Simulation summary

crystal & system & method & remark & lower bound on log10 of the ratio of uptake rates, Cu(111) to SiO$_{2}$, at 250 °C & lower bound on log10 of the ratio of uptake rates, Cu(111) to SiO$_{2}$, at 350 °C & upper bound on log10 of the uptake-rate ratio, Cu(111) to SiO$_{2}$, at 250 °C & upper bound on log10 of the uptake-rate ratio, Cu(111) to SiO$_{2}$, at 350 °C \\
\hline
bare Cu(111) surface relative to amorphous SiO$_{2}$ with 4.1 OH nm⁻² & initial uptake of HfCl4 after the inhibitor 1,2,4-triazole (100 Pa; a layer with a one-molecule gap in each cell wherever it stays), precursor supplied at 10 Pa & transition-state theory on rev-vdW-DF2//r2SCAN+rVV10 (no better than guessing on published processes) & this method missed its lab check on sticking probabilities; first steps on ideal surfaces, not a film's selectivity; one patch of a glass that a learned potential made; the limits are for a further step that takes 1 s or no time; the slab has a lower form; this approach missed its lab check on selectivity; uptake on Cu(111) may be too high & -3.1 & -4.5 & 0.4 & 1.0 \\